Calculated properties

RPBE+D3 run on MgSnO2 (P4mm) (remark: doubtful: it includes the strain energy of another functional's geometry) finished: formation energy from the elements = -1.69 eV per atom
LDA run on ordered Sn0.5Ge0.5O (P4mm, no. 99) finished: volume per atom = 14.9 Å3/atom
PET-OMat-S (machine-learned potential) run on In3PBi2 (P3m1) finished: lowest zone-center optical phonon frequency (negative if imaginary) = 17.94 cm^-1
LDA run on Sb2Te3, sheet, +1% uniaxial strain in its plane, at right angles to a shortest lattice vector finished: electron affinity = 4.29 eV
PBE run on Co2CuAl5 (Pm, no. 6) finished: formation energy from the elements = -0.23 eV per atom
PET-OMat-S (machine-learned potential) run on PtNi2 (Immm), -3% uniaxial strain along [100], other dimensions held finished: total energy per atom referenced to zero strain = 13.69 meV per atom, tension-positive uniaxial stress = -12.36 GPa
r2SCAN run on PbCaO2 (Pmma, no. 51) finished: electron band mass = 0.27 m_e
PBEsol run on Ga5Al5C6N2 (P3m1, no. 156) finished: volume per atom = 11.7 Å3/atom
MACE-MPA-0 (machine-learned potential) run on Na3BrI2 (P-3m1, no. 164) finished: formation energy from the elements = -1.49 eV per atom
LDA run on Si4C3Ge (Pm, no. 6), ε_biax = +2% in the (001) plane finished: electronic density of states near the Fermi level (within about 0.2 eV) = 0.117 states/eV per atom
PBEsol run on NbSi7C8 (P3m1, no. 156) finished: lattice parameter along the a axis = 3.103 Å, c-axis length = 20.70 Å, density = 3.710 g cm⁻³, ⟨d_NN⟩ = 1.901 Å
LDA run on WMoS2Se2 (P-6m2), +1% uniaxial strain along [1-100], other dimensions held finished: reciprocal of the direction-averaged inverse hole effective mass = 0.698 m_e, total energy per atom referenced to zero strain = 1.298 meV per atom, tension-positive uniaxial stress = 2.255 GPa